Compound	Space group	System	Functional	Remark	d(Rh–Ge) for the 3 closest Ge atoms [angstrom]	k$_{stretch}$(Rh–Ge) for the 3 nearest Ge atoms [eV/Å²]	Interatomic distance r(Rh–Ge) to the 4th closest Ge atom [angstrom]	Bond-stretching force constant k between Rh and its 4th closest Ge atom [eV/Å²]
zinc-blende GeSi	F-43m	Rh on Si's site, ordered model, neutral, 1 unpaired electron	HSE06	rough, as its electronic state depends on the k-points	2.38	8.3	2.38	9.0